Compound	Space group	Case	Functional	Remark	Result
V_O + H near the interface of a-HfO2 on a-InGa3Zn2O8	-	2.0 Å into the amorphous HfO2 from interface 1	HSE06	one site in one model; includes a wider rearrangement of the stack; a lower structure may be missing; the passivant doesn't stay bonded at the defect; its depth differs with its charge; not checked against measurements	passivation reaction energy (negative if exothermic) exchanging atoms with H2 molecules (Fermi level at mid-gap of amorphous InGa3Zn2O8) -1.84 eV
amorphous In-Zn-O with In:Zn = 1:2	-	O atom (bonded to 2 In and 2 Zn; 2.63 Å from the defect) at an O vacancy holding two H (charge +2; as one H on metal and a hydroxyl; the missing O was bonded to 2 In and 2 Zn; nearest metals In at 2.1 Å, Zn at 2.1 Å, Zn at 2.4 Å, In at 2.8 Å and Zn at 3.0 Å)	HSE06 on r²SCAN geometries	such values missed their lab check; a learned potential made the glass	quadrupole coupling C_Q of ¹⁷O 2.27 MHz
tetragonal niobium trialuminide (NbAl3)	I4/mmm, tetragonal	chlorine interstitial migration, in the fastest direction, within the (001) plane, under 1 bar of Cl2, as if the solution stayed dilute and no compound formed	RPBE + harmonic transition-state theory on rescaled r²SCAN geometries and vibrations	not checked against measurements	log10 of the permeability in atoms/(m s) (100 °C) -61.6; log10 of the permeability in atoms/(m s) (400 °C) -26.2; log10 of the permeability in atoms/(m s) (800 °C) -9.7
orthorhombic titanium disilicide (TiSi2)	Fddd, orthorhombic	P trapped at a vacancy of Si	RPBE on rescaled r²SCAN geometries	not checked against measurements; the lowest interstitial has a host atom off its site, which may take a high barrier to reach; in the undisturbed crystal it would dissolve less, bind to vacancies more strongly and perhaps move faster	log10 of the vacancies per host atom needed to trap half of the P (100 °C) -64.8; log10 of the vacancies per host atom needed to trap half of the P (400 °C) -35.7; log10 of the vacancies per host atom needed to trap half of the P (800 °C) -22.2
diffusion of Zr along the Cu(111)–Ti(0001) coincidence boundary	-	matched at 4:3 surface cells, rotated by 30°, Ti strained by -0.6% and -0.6%	r²SCAN	this method missed its lab check; an idealized interface	segregation energy from its most stable site in bulk Cu (negative if bound) -0.12 eV
HfO2 on Si(001) with an interfacial SiO2 layer	-	O atom (bonded to 3 Hf at 2.01 to 2.11 Å; 2.5 Å from the defect's centre; 4.5 Å into the amorphous HfO2 from the SiO2/HfO2 interface nearest the channel's upper face) at an O vacancy (charge 0; 3.5 Å into the amorphous HfO2 from the SiO2/HfO2 interface nearest the channel's upper face) in a stack	r²SCAN ΔSCF on HSE06 geometries	atoms' shifts narrowly missed their lab check; one small model of the interface; includes this model's interface dipole	core-level O 1s binding-energy shift (relative to the mean line inside the amorphous SiO2 on the channel's upper face without the defect) -1.54 eV
bixbyite yttrium oxide	-	cobalt interstitial migration, path: the lowest for long-range travel, charge +1	r²SCAN	not checked against measurements	migration barrier 1.09 eV; migration volume (positive if pressure raises the barrier) 2.7 Å³
WN	Pm-3m	Sb on N's site	RPBE on r²SCAN geometries	not checked against measurements	solution energy (against bulk Sb and N2) 6.86 eV
Si_2Ge≡Ge• dangling bond with added F, near the SiO2/relaxed Si0.5Ge0.5(001) interface	-	1.4 Å into the Si0.5Ge0.5 from interface 1	HSE06	one site in one model; the site was built around H, so may be tight; a lower structure may be missing; not checked against measurements	binding energy (positive if bound) relative to interstitial F 8.8 Å into the Si0.5Ge0.5 (Fermi level at the VBM of Si0.5Ge0.5) 1.38 eV; binding energy (positive if bound) relative to interstitial F 8.8 Å into the Si0.5Ge0.5 (Fermi level at mid-gap of Si0.5Ge0.5) 1.88 eV; binding energy (positive if bound) relative to interstitial F 8.8 Å into the Si0.5Ge0.5 (Fermi level at the CBM of Si0.5Ge0.5) 1.13 eV
gas-phase formation of RuOBrF3 and HF from RuOF4 and HBr by protonolysis	-	-	ωB97M-V//ωB97X-D3(BJ)	this method missed its lab check on transition metals' reaction enthalpies	reaction enthalpy at 298 K -52.8 kJ/mol; Gibbs energy of reaction at 100 °C and 1 bar -55.8 kJ/mol; Gibbs energy of reaction at 200 °C and 1 bar -56.6 kJ/mol; Gibbs energy of reaction at 300 °C and 1 bar -57.5 kJ/mol; Gibbs energy of reaction at 400 °C and 1 bar -58.3 kJ/mol
2H-aluminum nitride	-	point defect Cl_N, net spin 1 μB at charge +1 and 0 μB at charge 0, in a metastable form at charge 0	HSE06	such energies were too low in their lab check	vertical photoionization energy (electron release from charge 0) 1.58 eV; vertical emission energy if radiative (hole capture at charge 0) 4.02 eV
amorphous multicomponent oxide with In, Ga and Zn cations in a mole ratio of 1:2:1	-	O atom (bonded to 3 Ga; 2.51 Å from the defect) at an O vacancy with one H 3.3 Å away (charge -1; as H on metal; the missing O was bonded to 2 Ga and 1 Zn; the metals nearest to the vacant site are In at 1.5 Å, Ga at 1.8 Å, Zn at 2.1 Å, In at 3.2 Å and Ga at 3.3 Å)	r²SCAN	such values missed their lab check; a learned potential made the glass; metals trap two of the electrons, and in HSE06 such forms are almost never as stable as charge +1	quadrupole coupling C_Q of ¹⁷O 5.75 MHz; field-gradient asymmetry η 0.15
hexagonal lanthanum oxide	P-3m1, trigonal	Hf_La-Zr_La associate, charge +1, spin 1/2, about Cs symmetry	PBEsol on HSE06 geometries	this charge is never the stable one	net spin on all the Hf atoms 0.01 electrons; net spin on all the La atoms 0.42 electrons; net spin on all the O atoms 0.42 electrons; net spin on all the Zr atoms 0.16 electrons
SiH2I adsorbed on Si-terminated Mo3Si(110) precovered with 5.9 I per nm²	-	1.35 nm² cell	rev-vdW-DF2	this method missed its lab check on clean surfaces; an adsorbed state may be short-lived	change in adsorption energy from the clean surface (positive if weaker) 1.64 eV
a shorted capacitor of polar (Pca21) Hf0.5Zr0.5O2 (111) between Ir(111) electrodes	-	6 cation planes thick, ordered alloy, fcc Ir strained to fit the film, abrupt single-domain model, polarization counted from cubic fluorite, polarized from bottom to top, with one O vacancy just above cation plane 5 from the bottom (by its place in the cubic fluorite), on a site that is fourfold in the bulk, one per 45 Å², neutral cell, planes counted from the interface that the polarization points away from	r²SCAN+rVV10	not checked against measurements	density of states at the Fermi level in cation plane 1 0.058 per eV per cation; density of states at the Fermi level in cation plane 2 0.0036 per eV per cation; density of states at the Fermi level in cation plane 3 0.00023 per eV per cation; density of states at the Fermi level in cation plane 4 0.00036 per eV per cation; density of states at the Fermi level in cation plane 5 0.0051 per eV per cation; density of states at the Fermi level in cation plane 6 0.093 per eV per cation
α-cristobalite SiO2(101) with 4.9 OCH3 per nm²	-	Cl atom (in BCl2; bonded to B; one of 2 alike) of reacted BCl3 (split into BCl2 (on O) and CH3Cl (with CH3 from the slab, with no bond to the surface)), coverage 0.61 per nm²	r²SCAN ΔSCF on r²SCAN+rVV10 geometries	not checked against measurements; other products may be lower	core-level Cl 2p3/2 binding-energy shift (relative to Cl bonded to B in gaseous BCl3) -2.08 eV; initial-state part of the Cl 2p3/2 shift (relative to Cl bonded to B in gaseous BCl3) -1.27 eV; final-state (screening) part of the Cl 2p3/2 shift (relative to Cl bonded to B in gaseous BCl3) -0.81 eV
amorphous Ga2O3	-	Ga atom (neighbours O at 1.93, 1.96, 1.96, 2.01 and 2.23 Å; H at 1.64 Å; nearest metal Ga at 2.90 Å; 1.64 Å from the defect) at interstitial H (charge -1; as H on metal; nearest metals Ga at 1.6 Å, Ga at 2.0 Å, Ga at 2.7 Å, Ga at 2.9 Å and Ga at 2.9 Å)	LAK on r²SCAN geometries	such values missed their lab check; a learned potential made the glass; usually not the lowest form at this charge	quadrupole coupling C_Q of ⁷¹Ga 23.7 MHz; field-gradient asymmetry η 0.83
antipolar Pbca Hf0.5Zr0.5O2 (010) slab in vacuum (6 cation layers)	-	indexed on a 10.0 × 5.2 × 5.1 Å cell, Hf and Zr in alternate planes, with 5 H2O taken up on each face per 51 Å² cell	PBEsol on r²SCAN+rVV10 geometries	the same calculation in r2SCAN+rVV10 missed its lab check; the bare film is only metastable	energy change from the bare film (per H2O taken up, negative if favorable) -1.270 eV
amorphous Ga-Zn-O with Ga:Zn = 1:2	-	O atom (of a hydroxyl; neighbours Ga at 1.94 Å (which has 4 O), Zn at 2.04 Å (4 O), Zn at 2.10 Å (4 O); H at 0.983 Å; 0.98 Å from the defect) at interstitial H (charge -1; as a hydroxyl; nearest metals Ga at 2.3 Å, Zn at 2.4 Å, Zn at 2.6 Å, Zn at 2.7 Å and Zn at 3.0 Å)	LAK on r²SCAN geometries	such values missed their lab check; a learned potential made the glass; metals trap two of the electrons, and in HSE06 such forms are almost never as stable as charge +1; includes a lasting rearrangement of the glass	quadrupole coupling C_Q of ¹⁷O -5.59 MHz; field-gradient asymmetry η 0.35
hexagonal tantalum nitride (TaN)	P-62m, hexagonal	gallium diffusion by exchange with a vacancy, on Ta's site, paired with a vacancy of Ta	PBEsol on r²SCAN geometries	the same calculation in r2SCAN missed its lab check; may not be converged with the cell's size	activation energy of diffusion at a fixed vacancy concentration 4.67 eV
clean gold (111) surface	-	ordered monolayer of the alcohol C12H26O (R-OH → RO* + ½ H2, R = dodecyl), 4.58 molecules per nm², 1 per cell	rev-vdW-DF2	this kind of calculation missed its lab check; without the herringbone reconstruction	monolayer thickness (from the uncoated surface's top atom to the molecules', not counting H) 13.5 Å
monoclinic hafnium oxide	P2_1/c, monoclinic	Al_Hf-Si_Hf associate, charge 0, spin 1/2, about C1 symmetry, nucleus: O with 1 Si at 1.66 Å and 2 Hf at 2.19 to 2.71 Å, 2.13 Å from the atom with the most spin	DD-PBE0 on HSE06 geometries	a lower, rearranged state exists	isotropic ¹⁷O hyperfine coupling a -66.7 MHz; axial ¹⁷O hyperfine coupling b (A∥ = a + 2b) -60.4 MHz; quadrupole coupling eQVzz/h of ¹⁷O 5.74 MHz; net spin on the atom (in its Voronoi cell) 0.360 electrons
reaction SiH4* + F* → SiH3* + HF* on Mo(321) precovered with 10.8 F per nm²	-	1.11 nm² cell	harmonic transition-state theory on optB88-vdW//rev-vdW-DF2	the same calculation in rev-vdW-DF2 missed its lab check on clean surfaces' barriers; the layer rearranges into a higher form than its reference, and a lower one may exist	log10 of the backward rate constant in s⁻¹ (300 °C, per site at unit coverages) 3.9
hexagonal tantalum disilicide (TaSi2)	P6_222, hexagonal	dissolved Sn, rich limits set by the pure elements or spontaneous vacancies, ignoring other compounds	RPBE on r²SCAN geometries	not checked against measurements	equilibrium activation energy of diffusion as an interstitial, from its most stable site (Ta-rich) 6.63 eV; equilibrium activation energy of diffusion as an interstitial, from its most stable site (Si-rich) 5.96 eV
solid Ru(C17H29)(C13H19) (C17H29 has SMILES CC(C)(C)c1cc(C(C)(C)C)[c-](C(C)(C)C)c1, C13H19 has SMILES C=C(C)[CH-]C1=CCC2CC1C2(C)C)	-	molecular crystal, space group P212121, 4 formula units per primitive cell, hypothetical packing copied from the Fe analogue	rev-vdW-DF2	-	mean Ru-C bond length 2.217 Å; shortest intermolecular H-H contact 2.09 Å; shortest intermolecular C-H contact 2.66 Å; shortest intermolecular C-C contact 3.48 Å
adsorbed N(CH3)3 → adsorbed CH3N(CH2)CH3 + adsorbed H on η2-CuAl(001) with Al/Cu termination, lattice axes labelled so that b < c < a	-	-	harmonic transition-state theory on r²SCAN+rVV10//rev-vdW-DF2	the same calculation in rev-vdW-DF2 missed its lab check on barriers	log10 of the forward rate constant in s⁻¹ (200 °C) -2.8; log10 of the forward rate constant in s⁻¹ (300 °C) -0.2; log10 of the forward rate constant in s⁻¹ (400 °C) 1.7; log10 of the backward rate constant in s⁻¹ (300 °C, per site at unit coverages) -0.4; log10 of the reaction probability per collision from the gas (300 °C) -5.7
reaction Ni(tmeda)Cl2* → Ni(CH3N(CH2)CH2CH2N(CH3)CH3)Cl2* + H* on Al/Ni-terminated NiAl(110) precovered with 21.9 Ni per nm²	-	1.64 nm² cell, tmeda: tetramethylethylenediamine	harmonic transition-state theory on r²SCAN+rVV10//rev-vdW-DF2	the same calculation in rev-vdW-DF2 missed its lab check on clean surfaces' barriers; may include the slab's own magnetism; the program warned about an electronic state; an adsorbed state may be short-lived; may be too fast, as any rise to the separated fragments isn't counted; may be bound too weakly, as this method favours another spin	log10 of the forward rate constant in s⁻¹ (200 °C) 5.1; log10 of the forward rate constant in s⁻¹ (300 °C) 6.3; log10 of the forward rate constant in s⁻¹ (400 °C) 7.3
hexagonal osmium (Os)	P6_3/mmc, hexagonal	in tension along [10-10], other stresses relaxed	r²SCAN	not checked against measurements; approximate; only a few wavevectors were tested	true stress at the first instability (by a soft phonon) 51.8 GPa; engineering tensile strain at the first instability 13.7 %
reaction Si3H8* → SiH3SiH2* + SiH3* on Si-terminated NbSi2(10-12) precovered with 3.9 N(CH3)2 per nm²	-	1.53 nm² cell	harmonic transition-state theory on r²SCAN+rVV10//rev-vdW-DF2	the same calculation in rev-vdW-DF2 missed its lab check on clean surfaces' barriers; the surface itself rearranges; the layer rearranges into a higher form than its reference, and a lower one may exist; any barrier to entering the layer is left out; only an estimate, as no saddle converged	log10 of the reaction probability per collision from the gas (300 °C, if the layer doesn't block it) -8.0
Cd-doped InAlP2 (P-4m2, 6.25% of In sites substituted, 6.8×10²⁰ cm⁻³)	-	ordered alloy, periodic array of neutral dopants, at the undoped r2SCAN lattice, no spin-orbit coupling	HSE06 on r²SCAN geometries	this method missed its lab check	optical effective mass of the holes 0.636 m_e; unscreened plasma energy 1.21 eV
amorphous InGaZnO4	-	O atom (bonded to 1 In, 1 Ga and 1 Zn; 3.39 Å from the defect) at an O vacancy holding one H (charge -1; as H on metal; the missing O was bonded to 3 In; nearest metals In at 1.7 Å, In at 1.8 Å, In at 2.2 Å, Zn at 3.1 Å and In at 3.2 Å)	r²SCAN	such values missed their lab check; a learned potential made the glass; it may ionize in a larger cell; metals trap two of the electrons, and in HSE06 such forms are almost never as stable as charge +1	quadrupole coupling C_Q of ¹⁷O 4.28 MHz; field-gradient asymmetry η 0.68
β-Si3N4(0001) surface with 6.0 NH2 and 6.0 NH groups per nm²	-	C atom (in C4H13N2Si; bonded to N and 3 C) of the adsorbed product of the step N-SiH2(NHtBu)* + NH2 → N-SiH(NH2)(NHtBu)* + H (earlier: SiH2(NHtBu)2 binds at N-H and loses NHtBu as tBuNH2), coverage 0.67 per nm²	PBEsol ΔSCF on r²SCAN+rVV10 geometries	not checked against measurements; the product may have lower forms	core-level C 1s binding-energy shift (relative to C bonded to N and 3 C in gaseous SiH2(NHtBu)2) -1.14 eV